crystal & space group & system & functional & remark & result \\
\hline
In$_2$O$_3$ in the amorphous phase & - & O atom (bonded to 4 In; 2.75 Å from the defect) at an O vacancy holding one H (charge +1; as H on metal; the missing O was bonded to 3 In; nearest metals In at 2.1 Å, In at 2.2 Å, In at 2.3 Å, In at 3.1 Å and In at 3.2 Å) & HSE06 on r²SCAN geometries & such values missed their lab check; a learned potential made the glass & ¹⁷O QCC (C_Q) -2.45 MHz \\
amorphous indium gallium zinc oxide with an atomic ratio of In:Ga:Zn = 2:3:1 & - & O atom (bonded to 1 In and 2 Ga; 2.52 Å from the defect) at interstitial H (charge +1; as a hydroxyl; nearest metals Ga at 2.6 Å, Ga at 2.6 Å, In at 2.7 Å, Zn at 2.8 Å and Ga at 2.8 Å) & LAK on r²SCAN geometries & such values missed their lab check; a learned potential made the glass; includes a lasting rearrangement of the glass & ¹⁷O QCC (C_Q) 3.44 MHz \\
amorphous indium gallium zinc oxide with an atomic ratio of In:Ga:Zn = 1:2:1 & - & O atom (bonded to 1 In and 2 Ga; 3.66 Å from the defect) at an O vacancy holding one H (charge -1; as H on metal; the missing O was bonded to 1 In, 1 Ga and 1 Zn; nearest metals Zn at 1.7 Å, Ga at 1.9 Å, In at 2.6 Å, Ga at 3.0 Å and Ga at 3.4 Å) & HSE06 on r²SCAN geometries & such values missed their lab check; a learned potential made the glass; it may ionize in a larger cell; metals trap two of the electrons, and in HSE06 such forms are almost never as stable as charge +1 & ¹⁷O QCC (C_Q) -3.75 MHz \\
MoP & No. 187 & mode I cleavage on (11-20), WC-type structure, cut between atomic planes 1.62 Å apart, with Mo and P outermost on both sides & PBEsol on rescaled r²SCAN geometries & not checked against measurements; may be of another magnetic state & rigid W$_{sep}$ (both faces together, unrelaxed) 5.98 J/m²; peak cohesive stress in unrelaxed cleavage, approximated by the stress at r2SCAN's peak-stress opening 42.3 GPa \\
oxidative attack of aqueous H$_2$O$_2$, accompanied by the F⁻ ion, on the Ge–Si bond of the SiGe model cluster GeH$_2$(OH)-SiH$_3$ & - & 3 further explicit waters, etchant at 1 mol/L, its parts already together, an alternative to the lowest path found, multistep oxidation & r²SCAN-D4/SMD//B3LYP-D4 & this method missed its lab check; rough, as a constrained structure stands in for a saddle; ωB97M-V's barriers for Ge and SiGe are far above those from measured etch rates & ΔG‡ at 25 °C (maximum rise in G from the reactants or any prior minimum) 67.5 kJ/mol \\
amorphous Si2N2O & - & reaction Si-O + CH3OH → Si-OCH3 + H-O of one molecule with one Si-O bond, at one 1.64 Å bond picked as typical, with the attacked Si bonded to 1 O and 3 N, and the leaving O to 2 Si at an angle of 128° to the bond & r²SCAN+rVV10 & barely checked against measurements; a learned potential made the glass; other bonds change too; probably about 0.2 eV too low, to judge by coupled cluster on molecules; includes the molecule's move from another atom, where it may react more easily; the attacked bond doesn't fully break & E$_a$ (from the molecule's lowest state next to the bond) 2.89 eV \\
Si(001)-(2×1) with all other surface sites capped by H & - & reaction PH2C(CH3)3(g) → PH2* + C(CH3)3* (dissociative adsorption) at the two atoms of one dimer (bare Si and bare Si), 2.36 nm² cell & r²SCAN+rVV10 & - & zero-point vibrational contribution to ΔE$_{ads}$ in the pre-reaction state 0.05 eV; change in the product's energy relative to the separated reactants on including ZPE 0.00 eV \\
uncovered (110) face of molybdenum & - & band of the C-H stretch of CH2 bonded to C and two Mo (the higher in wavenumber of 2 such; one mode per cell) at the reacting site after the step Et* → CH2=CH2* + H* (earlier: Et is adsorbed alone), 1.1 nm² cell & DFT-PBEsol & such values missed their lab check in r2SCAN+rVV10; the product may have lower forms & harm. freq. 3018 1/cm \\
amorphous In-Zn oxide (In:Zn = 5:1) & - & Zn atom (bonded to 4 O; 3.07 Å from the defect) at interstitial H (charge -1; as H on metal; nearest metals Zn at 1.7 Å, In at 2.2 Å, In at 2.4 Å, Zn at 3.1 Å and In at 3.1 Å) & HSE06 on r²SCAN geometries & such values missed their lab check; a learned potential made the glass; usually not the lowest form at this charge; includes a lasting rearrangement of the glass & ⁶⁷Zn C_Q 28.2 MHz \\
SiHCl3 adsorbed on hydroxylated wurtzite ZnO(0001), with 5.6 bridging OH per nm² & - & coverage 0.92 per nm², intact & r²SCAN+rVV10 & the slab has an unscreened polarization field; at best metastable, as a reacted form is lower in r2SCAN+rVV10; a bond of the surface opens & E$_{def}$,surf 1.19 eV; E(adsorbate in adsorbed geometry) − E(relaxed free adsorbate) 2.23 eV; E$_{int}$ between the deformed adsorbate and surface -5.21 eV; nonlocal correlation contribution to the adsorption energy (dispersion) -0.41 eV; change in vibrational zero-point energy (ZPE) due to adsorption 0.03 eV; highest harmonic wavenumber of the adsorbate 2263 1/cm \\
Al$_3$Ru$_2$ & No. 139 & bromine at an interstitial site, under 1 bar of Br2, if no compound forms & RPBE on rescaled r²SCAN geometries & not checked against measurements; the small cell strains the interstitial, raising its energy & log10 of the bromine solubility (atoms per host atom) at 100 °C -89.7; log10 of the bromine solubility (atoms per host atom) at 400 °C -52.2; log10 of the bromine solubility (atoms per host atom) at 800 °C -34.8 \\
perovskite BaTiO$_3$:Na,F (1 Na_Ba + 1 F_O per 8 f.u.) & - & lowest arrangement found, stress-free, space group P1, pseudocubic axes a ≤ b ≤ c, single domain at 0 K and fixed strain & r²SCAN+rVV10 with PBEsol's Born charges and ε∞ & this method missed its lab check; a very soft mode makes the permittivity uncertain along one axis; functionals disagree over twofold along one direction; functionals give different space groups; the cell is polar, so this may be a frozen ferroelectric's response; its force constants are noisier than usual & average static permittivity ⟨ε$_s$⟩ 166; static relative permittivity along the a axis 428; static relative permittivity along the b axis 41.4; static dielectric constant along c 29.7 \\